Computed values

α-cristobalite SiO2(101) with 4.9 single silanols per nm², band of the Si-O stretch of O bonded to Si and Zr (mixed with the Zr-O stretch of O bonded to Si and Zr; one mode per cell) at the reacting site after the step Zr-O-H* + HfCl4 → Zr-O-HfCl3* + HCl (earlier: ZrCl4 binds at O-H and loses Cl as HCl, then H2O replaces the grafted group's Cl with OH, releasing HCl (three times)), 1.6 nm² cell / DFT-PBEsol (remark: not checked against measurements; the product may have lower forms) / IR intensity per cell with the field normal to the surface: 280 km/mol